crystal	case	theory	remark	result
substitutional Ge on Al sites at the (101)[010] symmetric tilt grain boundary of θ-phase CuAl2	solute at the Al site with the most free volume, 1 atom per 0.92 nm²	r2SCAN meta-GGA	not checked against measurements; a lower structure of the clean boundary exists	segregation energy from a substitutional site in bulk CuAl2 (negative if bound) 0.05 eV
P substitution for Al at the Al-terminated θ-CuAl2(001) ∥ N-terminated WC-type TaN(0001) CSL interface	1 solute per 1.08 nm², 3:15 surface unit cell match, twist angle 15°, TaN strain 0.1% and -3.7%	RPBE	not checked against measurements; an idealized interface, with no sites tried inside the TaN	segregation energy from a substitutional site in bulk CuAl2 (negative if bound) (most stable site) -0.53 eV